Simulation summary

Q: What does r²SCAN+rVV10 give for Si(OEt)4 adsorbed on α-cristobalite SiO2(101) with 4.9 single silanols per nm² (non-dissociative adsorption, θ = 0.61 nm⁻²)?
A: The shortest hydrogen bond donated by surface O-H groups, H···O distance is 1.73 Å and the largest C-O bond length change, adsorbed minus free molecule is 0.022 Å.